DFT results

| Crystal | Case | Theory | Remark | Result |
|---|---|---|---|---|
| melt-quenched amorphous O60In40 | C interstitial | HSE06 | this method missed its lab check; a learned potential made the glass; only 2 of 5 sites gave a value | standard deviation over sites of the vertical level above valence band (charge +2 to +3) 0.09 eV; standard deviation over sites of the vertical level above valence band (charge -2 to -1) 0.08 eV |
| amorphous La2O3 | interstitial Pt | HSE06 | this method missed its lab check; a learned potential made the glass; often inside a band | standard deviation over sites of the vertical level above valence band (charge +3 to +4) 0.17 eV; standard deviation over sites of the vertical level above valence band (charge +2 to +3) 0.22 eV |